Computed values

Task: estimate the PBEsol on HSE06 geometries result for a W substitutional on Hf complexed with a Ca substitutional on Hf in monoclinic hafnium(IV) oxide [P2₁/c] (charge +1, spin 1/2, about C1 symmetry, nucleus: Hf with 7 O at 2.04 to 2.23 Å, 2.22 Å from the atom with the most spin) (remark: this charge is never the stable one).
Answer: net spin on the atom (in its Voronoi cell) -0.010 electrons

Q: What does r²SCAN give for an In atom (bonded to 6 O; 3.51 Å from the defect) at an O vacancy holding one H (charge +1; as H on metal; the missing O was bonded to 3 In and 1 Zn; nearest metals In at 2.1 Å, In at 2.2 Å, Zn at 2.2 Å, In at 2.4 Å and Ga at 2.9 Å) in amorphous In-Ga-Zn oxide (In:Ga:Zn = 3:1:1) (remark: such values missed their lab check, which had only other elements; a learned potential made the glass)?
A: The quadrupole coupling C_Q of ¹¹⁵In is -189 MHz and the field-gradient asymmetry η is 0.25.

Task: estimate the PBEsol on r2SCAN+rVV10 geometries result for an unsupported (011̄2) slab of corundum-type α-Al₂O₃ (space group R3̄c) containing 8 cation layers (orientation given for a 4.8 × 4.8 × 13.0 Å bulk cell, 1 × 2 nitrogen atoms replacing 1 × 3 oxygen atoms per 24 Å² cell on each face) (remark: not checked against measurements).
Answer: surface energy (mean of both faces, relative to the crystal and free NH3 and H2O at 0 K) 5.79 J/m², energy relative to the bulk α (corundum, R-3c) phase and free NH3 and H2O at 0 K 1097.6 meV per cation, energy change from the bare film (per 3 O replaced by 2 N, taking up NH3 and giving off H2O, negative if favorable) 5.998 eV and magnitude of the difference between its faces' vacuum levels 0.00 eV

Q: What does r2SCAN+rVV10 on rescaled rev-vdW-DF2 geometries give for O in a subsurface interstitial site below the N-terminated (101̄1) face of TaN in the ε phase (adsorbate density 4.8 O nm⁻² (4/cell), lowest-energy subsurface position of the weakest-bound atom for depths down to 2.15 Å, remaining adsorbates on the surface) (remark: the same calculation in rev-vdW-DF2 missed its lab check on pure metals; metastable, as a structure with another adatom moved lies lower)?
A: The energy relative to O on the surface is 1.61 eV.

Task: estimate the LAK on r2SCAN geometries result for the 24 Zn atoms in amorphous gallium zinc oxide with an atomic Ga:Zn ratio of 2:1 (undefected host, quenched structure no. 7) (remark: such values missed their lab check; a learned potential made the glass).
Answer: mean size of the quadrupole coupling C_Q of ⁶⁷Zn (over all) 25.9 MHz, mean size of the quadrupole coupling C_Q of ⁶⁷Zn (over the 21 bonded to 4 O) 26.8 MHz and mean size of the quadrupole coupling C_Q of ⁶⁷Zn (over the 3 bonded to 5 O) 19.9 MHz

Task: estimate the HSE06 ΔSCF on r2SCAN+rVV10 geometries result for an N atom (bonded to 2 H and N, and to Si of the surface) of intact adsorbed N2H4 on F-terminated α-cristobalite SiO₂(101) (4.9 F/nm²) (adsorbate coverage of 0.61 per nm²) (remark: its lab check passed, but had no case like this).
Answer: core-level N 1s binding energy (from the vacuum level of the adsorbate-free surface, calibrated to one measured line) 408.06 eV

Q: What does r2SCAN ΔSCF on r2SCAN+rVV10 geometries give for an O atom (bonded to C and Si, and to Mo of the surface; one of 2 alike) of intact adsorbed Si(OEt)4 on Mo(110), with half a layer of O in threefold hollows (2×1) (coverage 0.89 per nm²) (remark: its lab check passed, but had no case like this; at best metastable, as a reacted form is lower)?
A: The core-level O 1s binding energy (from the Fermi level, calibrated to one measured line) is 532.77 eV.

Task: estimate the r2SCAN+rVV10 result for the reaction Al-O + HCl → Al-Cl + H-O of one molecule with one Al-O bond in non-crystalline LaAlO₃ (at a representative 1.73 Å Al–O bond, attacked Al coordinated by 4 O, leaving O by 2 Al and 2 La at 84°, 118° and 131° to the bond) (remark: this method missed its lab check on reaction energies; a learned potential made the glass; other bonds change too; the search is unsure in glasses with a metal; the molecule falls apart with no barrier; the attacked bond doesn't fully break; includes a lasting rearrangement of the glass).
Answer: free energy of reaction (each gas at 1 bar, 25 °C) 1.27 eV, free energy of reaction (each gas at 1 bar, 400 °C) 1.87 eV and free energy of reaction (each gas at 1 bar, 900 °C) 2.66 eV

Q: What does r2SCAN with semicore states give for an In atom (bonded to 6 O at 2.07 to 2.36 Å) (the lower in coupling of 2 such) in a-In–Ga–Zn–O with cation ratio In:Ga:Zn = 2:3:1 (undefected host, quenched structure no. 6) (remark: such values missed their lab check, which had only other elements; a learned potential made the glass)?
A: The quadrupole coupling C_Q of ¹¹⁵In is -244 MHz.

Q: What does detailed balance with unit sticking on optB88-vdW//rev-vdW-DF2 give for CH₃NCH₂ adsorbed on the Al-terminated NiAl(100) surface (remark: the same calculation in rev-vdW-DF2 missed its lab check on binding energies)?
A: The log10 of the desorption rate constant in s⁻¹ (200 °C) is -10.8, the log10 of the desorption rate constant in s⁻¹ (300 °C) is -5.8 and the log10 of the desorption rate constant in s⁻¹ (400 °C) is -2.3.

Task: estimate the HSE06 result for a Tc substitutional on Al in aluminium nitride (charge -2, spin 2, about Cs symmetry, nucleus: Al with 4 N at 1.82 to 1.91 Å, 3.33 Å from the atom with the most spin, mean of 2 alike) (remark: the isotropic part lacks core polarization).
Answer: isotropic ²⁷Al hyperfine coupling a 3.64 MHz and axial ²⁷Al hyperfine coupling b (A∥ = a + 2b) 0.43 MHz

Task: estimate the HSE06 result for interstitial H complexed with As on the Ga site in gallium monoarsenide (charge 0, spin 1/2, about C3v symmetry, nucleus: Ga with 4 As at 2.44 to 2.46 Å and 1 H at 2.62 Å, 2.46 Å from the atom with the most spin, mean of 3 alike) (remark: this charge is never the stable one).
Answer: net spin on the atom (in its Voronoi cell) 0.003 electrons, net s spin on the atom (in its PAW sphere) -0.002 electrons, net p spin on the atom (in its PAW sphere) -0.003 electrons and net d spin on the atom (in its PAW sphere) 0.004 electrons

Task: estimate the HSE06-D3(BJ)//r2SCAN+rVV10 result for a neutral Al atom on Ga's site in clean GaP(001)-2×4 with mixed dimers (2.36 nm² cell) (remark: r2SCAN+rVV10 missed its lab check).
Answer: segregation energy from the sixth atomic layer to the top atomic layer (negative if favourable) 0.54 eV, segregation energy from the sixth atomic layer to the second atomic layer (a fourfold site next to one cation) (negative if favourable) 0.08 eV, segregation energy from the sixth atomic layer to the second atomic layer (a fourfold site next to two cations) (negative if favourable) 0.40 eV, segregation energy from the sixth atomic layer to the second atomic layer (a threefold site next to one cation) (negative if favourable) 0.45 eV and segregation energy from the sixth atomic layer to the fourth atomic layer (negative if favourable) -0.05 eV

Task: estimate the result of a mean-field microkinetic model on rev-vdW-DF2 (worse than guessing on published processes) for Ti₅Si₃ thermal ALD with alternating TiF₄ and SiH₃N(CH₃)₂ pulses, TiF₄ first, on Ti₅Si₃(0001) with mixed Si–Ti termination (doses: 10 Pa for 2 s then 100 Pa for 10 s, with 5 s purges) (remark: this model missed its lab check; some by-products' volatility is assumed; no growth of Ti5Si3, with solid SiC favoured; that may be false, as this functional puts deposition too far uphill).
Answer: net Si growth per cycle (300 °C) 0.00 atoms/nm², net Ti growth per cycle (300 °C) 0.00 atoms/nm², net Si growth per cycle (400 °C) 0.00 atoms/nm² and net Ti growth per cycle (400 °C) 0.00 atoms/nm²

Task: estimate the binary-encounter-Bethe (BEB) theory on G0W0 levels//ωB97X-D3(BJ) result for gaseous Hdmamp (name: 1-dimethylamino-2-methyl-2-propanol) (remark: not checked against measurements).
Answer: electron-impact ionization rate coefficient (Maxwellian electrons, kT = 2 eV) 4.4e-16 m³/s, electron-impact ionization rate coefficient (Maxwellian electrons, kT = 3 eV) 3.6e-15 m³/s, electron-impact ionization rate coefficient (Maxwellian electrons, kT = 5 eV) 2.5e-14 m³/s and electron-impact ionization rate coefficient (Maxwellian electrons, kT = 10 eV) 1.4e-13 m³/s

Q: What does r2SCAN with semicore states give for an O atom (bonded to 2 In and 2 Zn at 1.90 to 2.30 Å) in a-In–Ga–Zn–O with cation ratio In:Ga:Zn = 2:1:3 (undefected host, quenched structure no. 3) (remark: such values missed their lab check; a learned potential made the glass)?
A: The quadrupole coupling C_Q of ¹⁷O is -2.24 MHz.

Task: estimate the HSE06 result for Si on the C site complexed with a Mg substitutional on Si in 4H-carborundum [P6₃mc] (4H polytype, charge +1, spin 1/2, on the hexagonal site of Si and the quasi-cubic site of C, about Cs symmetry, nucleus: C with 4 Si at 1.88 to 1.90 Å, 3.24 Å from the atom with the most spin, mean of 2 alike) (remark: this charge is never the stable one).
Answer: isotropic ¹³C hyperfine coupling a 22.4 MHz, axial ¹³C hyperfine coupling b (A∥ = a + 2b) 6.31 MHz, net spin on the atom (in its Voronoi cell) 0.061 electrons, net s spin on the atom (in its PAW sphere) 0.004 electrons and net p spin on the atom (in its PAW sphere) 0.033 electrons

Q: What does HSE06 on r2SCAN geometries give for GaSb [F-43m] (in shear on (111) along [-1-12], other stresses relaxed) (remark: on a coarse k-mesh that may miss the band edges)?
A: The band gap (at r2SCAN's highest stress) is 0.00 eV.

Task: estimate the transition-state theory on HSE06-D3(BJ)//r2SCAN+rVV10 result for the reaction N-H* + W(NtBu)2(NMe2)2 → N-W(NtBu)(NHtBu)(NMe2)2* (addition across a double bond) on β-Si₃N₄(0001) slab with 6.0 NH₂ and 6.0 NH surface sites per nm² (computational cell spanning 1.50 nm^2) (remark: not checked against measurements).
Answer: log10 of the rate constant of crossing the barrier in s⁻¹ (from the adsorbed state, 100 °C) -12.1, log10 of the rate constant of crossing the barrier in s⁻¹ (from the adsorbed state, 200 °C) -6.8, log10 of the rate constant of crossing the barrier in s⁻¹ (from the adsorbed state, 300 °C) -3.4 and log10 of the rate constant of crossing the barrier in s⁻¹ (from the adsorbed state, 400 °C) -1.0

Task: estimate the optB88-vdW//rev-vdW-DF2 result for HCOOH* → COOH* + H* on Ru(0001) at a p-cymene precoverage of 0.6 nm⁻² (1.59 nm² cell, cymene: p-cymene) (remark: the same calculation in rev-vdW-DF2 missed its lab check on clean surfaces' barriers; any barrier to entering the layer is left out).
Answer: energy of the transition state relative to the gas-phase reactant -0.48 eV

Q: What does RPBE//rev-vdW-DF2 give for Ru(CH3CH(CH2)CH3)F4 adsorbed on Al/Ru-terminated RuAl(110) (remark: the same calculation in rev-vdW-DF2 missed its lab check; some starts fell apart, so it may be short-lived)?
A: The formation energy (against Ru(s), CH4(g), HF(g) and H2(g)) is 3.39 eV.

Task: estimate the HSE06 result for Sc on Sn's site in rutile SnO2 [P42/mnm] (in its lowest form at each charge) (remark: not checked against measurements).
Answer: transition level above valence band (0/-1) 0.58 eV, pressure coefficient of the transition level's height above the valence band (0/-1) -5 meV/GPa and pressure coefficient of the transition level's depth below the conduction band (0/-1) 60 meV/GPa

Task: estimate the optB86b-vdW on r2SCAN geometries result for vacancy-mediated Au diffusion in ruthenium monosilicide [Pm3̄m] (substituting for Si, as a complex with a vacant Si site) (remark: the same calculation in r2SCAN missed its lab check; may not be converged with the cell's size).
Answer: activation energy of diffusion at a fixed vacancy concentration 2.07 eV

Q: What does transition-state theory on r2SCAN+rVV10 give for a single In adatom at an A step (with a square microfacet) of Cu(111) (remark: this method missed its lab check on barriers; only a scale, as the barrier is under 3 kT)?
A: The rate per path of hopping on the terrace (25 °C) is 2.3e+11 s⁻¹, the rate per path of hopping on the terrace (100 °C) is 3e+11 s⁻¹, the rate per path of hopping on the terrace (250 °C) is 4.1e+11 s⁻¹ and the rate per path of hopping on the terrace (400 °C) is 4.8e+11 s⁻¹.